DFT results

FeNi<sub>24</sub>Ga<sub>4</sub>Si<sub>3</sub> (Pm-3m) was studied in DFT (r2SCAN), where its E<sub>form</sub> equals -0.31 eV atom⁻¹.